Calculated properties

We ran DFT-PBE on Co1 Fe2 Mn1 (Imma, no. 74) (remark: doubtful: it includes the strain energy of another functional's geometry) and found that its ΔHf is 0.0 eV per atom.
We ran PET-MAD-S 1.6+D3(BJ) (machine-learned potential) on Ge2 Mo1 Si4 W2 (C2, no. 5) and found that its ΔHf is -0.2 eV per atom.